Q: What does r2SCAN+rVV10 give for tetrakis(dimethylamido)hafnium adsorbed on a full inhibitor layer of methanethiol (bound by MeSH + OH* → CH3S* + H2O; 3.3 per nm²) on a-HfO2 (6.7 OH/nm²) (1.19 nm² cell) (remark: one patch of a glass that a learned potential made)?
A: The d(Hf_mol···S_inh), shortest is 3.19 Å, the Δz of the precursor's Hf from the undisturbed layer's top heavy atom, positive above it is 0.2 Å and the q_Bader of the adsorbed molecule is -0.01 e.

Task: estimate the HISS result for a Fe interstitial defect in α-quartz O2Si (net spin 3 μB at charge -1 and 2 μB at charge -2, in a metastable form at charge -2) (remark: one vibration describes it poorly; such barriers missed their lab check, and real ones can be far lower).
Answer: electron capture barrier E_b (classical, CCD, initial charge state q = -1) 1.23 eV

Q: What does r²SCAN give for an O atom (of a hydroxyl; neighbours In at 2.27 Å (which has 5 O), In at 2.31 Å (6 O), In at 2.31 Å (5 O); H at 0.997 Å; 1.0 Å from the defect) at interstitial H (charge -1; as a hydroxyl; nearest metals In at 2.6 Å, In at 2.6 Å, Ga at 2.7 Å, Ga at 2.8 Å and In at 2.8 Å) in underdense amorphous InGaZnO4 of density 5.24 g/cm³ (remark: not checked against measurements; a learned potential made the glass; metals trap two of the electrons, and in HSE06 such forms are almost never as stable as charge +1; without the cell's charged background, about 0.2 eV higher per unit of positive charge; with the core hole its sign may differ)?
A: The initial-state ΔBE(O 1s) vs. the O mean in the defect-free film is 0.81 eV and the O 1s binding energy shift without final-state effects, relative to the same atom in the absence of the defect is 0.51 eV.

Q: What does r2SCAN on r2SCAN+rVV10 geometries give for an N atom (bonded to O and N, and to Si of the surface) of intact adsorbed N2O on clean (100) surface of silicon with p(2×2) ordering of buckled dimers (coverage 0.85 per nm²) (remark: at best metastable, as a reacted form is lower; less sure, as electrons probably drifted into a level that the hole pulls down)?
A: The final-state Bader charge of N, including the core-hole charge is -0.44 e and the Bader electrons gained by the adsorbate upon core-hole creation (overestimates the charge transfer) is 0.51.

Task: estimate the a mean-field microkinetic model on r2SCAN+rVV10//rev-vdW-DF2 (worse than guessing on published processes) result for thermal ALD of Mo on Mo(110) from MoCl5, then H2 (doses: 10 Pa for 2 s then 100 Pa for 10 s, with 5 s purges) (remark: this model missed its lab check; no growth of Mo; that may be false, as this functional puts deposition too far uphill).
Answer: net Mo atom uptake per ALD cycle at 300 °C 0.00 atoms/nm² and net Mo atom uptake per ALD cycle at 400 °C 0.00 atoms/nm²

Task: estimate the r2SCAN+rVV10 result for the reaction FC6H4NH2 → C6H5FN* + H* (by N-H scission) on bare Ru(0001) slab (1.01 nm² cell) (remark: not checked against measurements).
Answer: ΔE_rxn (separated reactants → adsorbed products, surface annealed) -3.34 eV